First-principles data

alpha-aluminum oxide, pair made of F replacing O and Hf replacing Al, charge -1, spin 1/2, about C1 symmetry, nucleus: O with 3 Al at 1.82 to 1.99 Å and 1 Hf at 2.12 Å, 2.12 Å from the atom with the most spin by HSE06 → isotropic part of the ¹⁷O hyperfine tensor -11.3 MHz, uniaxial hyperfine constant b of the oxygen-17 nucleus (A∥ = a + 2b) -6.61 MHz, quadrupolar coupling constant χ of oxygen-17 2.80 MHz, EFG asymmetry parameter η 0.45, site spin magnetisation (Voronoi-cell integration) 0.054 electrons, s-orbital spin population in the atom's PAW sphere 0.001 electrons
monoclinic zirconium dioxide, Fe replacing Zr, charge -2, spin 2, about C1 symmetry, nucleus: O with 3 Zr at 2.11 to 2.21 Å and 1 Fe at 2.24 Å, 2.24 Å from the atom with the most spin, mean of 2 alike by DD-PBE0 on HSE06 geometries → isotropic part of the ¹⁷O hyperfine tensor -7.12 MHz, uniaxial hyperfine constant b of the oxygen-17 nucleus (A∥ = a + 2b) -1.31 MHz, quadrupolar coupling constant χ of oxygen-17 -0.70 MHz, site spin magnetisation (Voronoi-cell integration) 0.027 electrons
monoclinic HfO2 in P21/c, Si on Hf's site next to Si on Hf's site, charge -1, spin 1/2, about C1 symmetry, nucleus: O with 3 Hf at 2.09 to 2.15 Å, 2.75 Å from the atom with the most spin by r2SCAN on HSE06 geometries (remark: this charge is never the stable one; in a test radical the isotropic part was over 25% off the all-electron value) → isotropic part of the ¹⁷O hyperfine tensor -61.3 MHz, uniaxial hyperfine constant b of the oxygen-17 nucleus (A∥ = a + 2b) -6.87 MHz
ordered Hf₀.₅Zr₀.₅O₂ in Pc, pair made of F replacing O and Ti replacing Hf, polar orthorhombic phase, Hf and Zr in alternate (001) planes, charge 0, spin 1/2, on the O site with 2 Hf and 1 Zr at a mean 2.11 Å, about C1 symmetry, nucleus: O with 1 Ti at 2.08 Å, 2 Zr at 2.12 to 2.24 Å and 1 Hf at 2.22 Å, 2.08 Å from the atom with the most spin by r2SCAN on HSE06 geometries (remark: in a test radical the isotropic part was over 25% off the all-electron value) → isotropic part of the ¹⁷O hyperfine tensor 2.24 MHz, uniaxial hyperfine constant b of the oxygen-17 nucleus (A∥ = a + 2b) -1.54 MHz